First-principles data

tetragonal BiSr (P4/mmm, No. 123); r2SCAN+rVV10; ε″ (interband, 3 eV) 4.0; ε″ (interband, 5 eV) 8.3
monoclinic CsHgSe₂Tl (P2/c, No. 13); r2SCAN+rVV10; Cs 5p PDOS per atom integrated over occupied states 6.0; band center ε_5p − E_VBM of occupied Cs states -8.54 eV; Tl 6s PDOS per atom integrated over occupied states 1.8; band center ε_6s − E_VBM of occupied Tl states -4.76 eV; Tl 6p PDOS per atom integrated over occupied states 1.3; Hg 5d PDOS per atom integrated over occupied states 9.9
ErCuPb (P63mc); DFT-r2SCAN; closest Cu–Pb contact distance 2.73 Å; closest Er–Cu contact distance 2.89 Å
orthorhombic Rh₂Zr (Pnma, No. 62); DFT-r2SCAN; ε1 at 633 nm 2.2; optical dielectric constant (imaginary part, 633 nm) 25
orthorhombic CaCuRh (Imma, No. 74); DFT-r2SCAN; (ρλ)_max (worst transport axis) 17.9 ×10⁻¹⁶ Ω m²
cubic C₆Cs₂FeN₆Yb (Fm-3m, No. 225); DFT-r2SCAN; cesium electric field gradient (Vzz) 0.00 ×10²¹ V/m²; ytterbium electric field gradient (Vzz) 0.00 ×10²¹ V/m²; iron electric field gradient (Vzz) 0.00 ×10²¹ V/m²; carbon electric field gradient (Vzz) -6.33 ×10²¹ V/m²; (Vxx − Vyy)/Vzz at the C site 0.00; nitrogen electric field gradient (Vzz) -6.01 ×10²¹ V/m²
monoclinic CoLa₄Ru (P2₁/c, No. 14); DFT-r2SCAN; V/N 31.1 A^3/atom
tetragonal In₅La₂Mg (I4/mmm, No. 139); DFT-r2SCAN; lanthanum electric field gradient (Vzz) 2.02 ×10²¹ V/m²; (Vxx − Vyy)/Vzz at the La site 0.55; size of the La NMR quadrupolar coupling CQ 10.0 MHz; highest-frequency La NQR line 2.08 MHz; magnesium electric field gradient (Vzz) 0.71 ×10²¹ V/m²; (Vxx − Vyy)/Vzz at the Mg site 0.00